We ran r2SCAN with semicore states on a Zn atom (bonded to 4 O at 1.94 to 2.14 Å) in amorphous In-Ga-Zn oxide (In:Ga:Zn = 2:1:3) (defect-free, quenched sample 3) (remark: such values missed their lab check; a learned potential made the glass) and found that its quadrupole coupling C_Q of ⁶⁷Zn is -22.6 MHz.
We ran r²SCAN on a Zn atom (with a share of the trapped electrons; neighbours O at 1.90 and 2.11 Å; H at 1.60 Å; nearest metal Zn at 2.88 Å; 1.6 Å from the defect) at an O vacancy with one H 2.3 Å away (charge -1; as H on metal; the missing O was bonded to 1 In and 4 Zn; the metals nearest to the vacant site are Zn at 1.5 Å, Zn at 1.7 Å, Zn at 2.0 Å, Zn at 2.4 Å and In at 2.4 Å) in amorphous In-Zn-O with In:Zn = 1:5 (remark: such values missed their lab check; a learned potential made the glass; it may ionize in a larger cell; metals trap two of the electrons, and in HSE06 such forms are almost never as stable as charge +1) and found that its quadrupole coupling C_Q of ⁶⁷Zn is -38.6 MHz and its field-gradient asymmetry η is 0.62.